Simulation summary

| compound | symmetry | method | mean energy of a set of vacancies with the RPA's correction [eV] |
|---|---|---|---|
| HfPd3 | I4/mmm, no. 139 | r2SCAN with the RPA's correction | 2.02 |
| TaAu2 | I4/mmm, no. 139 | r2SCAN with the RPA's correction | 1.96 |
| CaCo2Si2 | I4/mmm | r2SCAN with the RPA's correction | 2.38 |
| Zr2NbSi2 | P4/mbm, no. 127 | r2SCAN with the RPA's correction | 3.32 |